Formula & Space group & System & Functional & Remark & Result \\
\hline
ordered In0.5Ga0.5S & P-6m2 & V_{S}^0 defect (next to 3 In), 32-atom supercell, elemental reference states & r²SCAN+D3(BJ) & doubtful: it includes the strain energy of another functional's geometry & defect formation energy 2.36 eV \\
TiMo3CN3 & P3m1 & O substituting for C, 1 in 4 & PBEsol & - & density of states within about 0.4 eV of the Fermi level 0.364 states/eV per atom \\